Simulation summary

B1 N1 (F-43m), magnesium–carbon complex (Mg_B–C_B), charge -1, spin 1/2, about C1 symmetry, nucleus: Mg with 4 N at 1.82 to 1.84 Å, part of the defect, 2.61 Å from the atom with the most spin by r2SCAN on HSE06 geometries (remark: this charge is never the stable one) -> e²qQ/h for ²⁵Mg -4.60 MHz, atomic spin population (Voronoi partitioning) 0.005 electrons
B1 MgO, cobalt-for-magnesium substitution (Co_Mg), charge -1, spin 1, about Oh symmetry, nucleus: Mg with 6 O at 2.01 to 2.11 Å, 4.22 Å from the atom with the most spin, mean of 6 alike by DD-PBE0 on HSE06 geometries -> e²qQ/h for ²⁵Mg -4.45 MHz, atomic spin population (Voronoi partitioning) 0.002 electrons
alpha-Al2O3, magnesium–chlorine complex (Mg_Al–Cl_O), charge +1, spin 1/2, about C1 symmetry, nucleus: Mg with 4 O at 1.86 to 2.22 Å and 1 Cl at 2.32 Å, part of the defect, 2.62 Å from the atom with the most spin by PBEsol on HSE06 geometries (remark: this charge is never the stable one) -> e²qQ/h for ²⁵Mg 16.1 MHz, atomic spin population (Voronoi partitioning) 0.002 electrons
4H-SiC, magnesium–chlorine complex (Mg_Si–Cl_C), 4H polytype, charge 0, spin 1/2, on the hexagonal site of C and the quasi-cubic site of Si, about C1 symmetry, nucleus: Mg with 3 C at 2.02 to 2.03 Å and 1 Cl at 2.32 Å, part of the defect, 3.87 Å from the atom with the most spin by PBEsol on HSE06 geometries -> e²qQ/h for ²⁵Mg 26.9 MHz, atomic spin population (Voronoi partitioning) 0.002 electrons